DFT results

Cs₂RuI₆ [Fm3̄m] by MACE-MPA-0 (machine-learned potential) -> E_f -0.92 eV/atom
ordered TiBr₂.₅Cl₀.₅ [Amm2] by rVV10 -> E_f -1.57 eV/atom